Simulation summary

Calculations on a neutral Te-on-Nb antisite in ZrNbTe4 in C2/m (36-atom cell) with rVV10 yield a near-Fermi-level density of states (DOS, window half-width ≈ 0.4 eV) of 0.543 states/eV per atom. With DFT (PBEsol), we obtain for the point defect $\mathrm{In_{Sb}}$ (site 1 of 2) in Ca$_{8}$BiSb$_{5}$ in I-4, #82 (1 out of 10) a near-Fermi-level density of states (DOS, window half-width ≈ 0.4 eV) of 0.340 states/eV per atom. Calculations on Rh$_{7}$Pt$_{5}$ in C2/m, #12 with DFT-LDA (remark: doubtful: it includes the strain energy of another functional's geometry) yield a formation energy of 0.00 eV/atom. With PET-MAD-S 1.6 (machine-learned potential), we obtain for Rb$_{2}$AgNbS$_{4}$(010) in Fddd, #70 (film 6.8 angstroms in thickness) a surface formation energy of 0.22 J m⁻². Calculations on the point defect $\mathrm{Re_{Mg}}$ in wurtzite-derived Mg$_{2}$PN$_{3}$ (1 out of 16) with r2SCAN meta-GGA (remark: doubtful: two programs disagree under PBEsol) yield a maximum atom-resolved spin moment of 1.494 μB. Calculations on MgFe$_{6}$Ge$_{4}$(10-11) in R-3m, #166 (film 4.2 angstroms in thickness) with DFT (PBEsol) yield a surface formation energy of 1.53 J m⁻². With DFT (PBEsol), we obtain for Fe substituting for Ti in TiAu2 in I4/mmm (1 in 9) a ΔE$_{sub}$ of 1.90 eV. With HSE06 hybrid DFT, we obtain for the point defect $\mathrm{N_{i}}$[0] in Y$_{2}$MnNi$_{4}$P$_{3}$ in P-4m2, #115 (40-site supercell) a near-Fermi-level density of states (DOS, window half-width ≈ 0.4 eV) of 0.339 states/eV per atom, a spin polarisation in the vicinity of the Fermi level of 0.60 %, a net spin magnetic moment per cell of 18.6 μB and a maximum atom-resolved spin moment of 4.039 μB. With r2SCAN+D3(BJ), we obtain for a 2D sheet of CaOCl in C2/m, #12 (2-layer) (remark: doubtful) a m$_{e}$* of 0.85 m₀. Calculations on CoPt in I4$_{1}$/amd, #141 with SevenNet-l3i5 (machine-learned potential) yield a C11 of 231.9 GPa, a C12 of 255.1 GPa, a C13 of 191.9 GPa, a C33 of 278.7 GPa and a C44 of 97.62 GPa. With WC, we obtain for the point defect $\mathrm{Hf_{Ti}}$ (site 2 of 2) in Th2S3-type Ti$_{2}$O$_{3}$ in Pnma, #62 (with 12.5% hafnium) (remark: doubtful) a calculated electronic gap between occupied and empty levels of 0.187 eV. With PBEsol+D3(BJ), we obtain for InAlO$_{2}$ in R-3m, #166 a calculated electronic gap between occupied and empty levels of 0.000 eV.